Within HSEsol, MgYZn2Pb [#119] is found to have an average volume per atom of 21.2 Å3/atom.